{"formula": "ordered Sn₀.₅Ge₀.₂₅Si₀.₂₅", "sg": "R3m", "xc": "revPBE", "formation energy [eV atom⁻¹]": 0.1}